| crystal | symmetry | theory | remark | result |
|---|---|---|---|---|
| TiAuIn | P63/mmc | hybrid DFT (HSE06) | - | elastic constant C33 208.6 GPa; elastic constant C44 35.04 GPa; Poisson's ratio (Hill average) 0.333; longitudinal speed of sound in a polycrystal 4.200 km/s; transverse speed of sound in a polycrystal 2.103 km/s; elastic Debye temperature 266.0 K |
| Ru4NiAu | P4/mmm | MACE-MPA-0 (machine-learned potential) | without LO-TO splitting | highest zone-center phonon 205 cm-1 |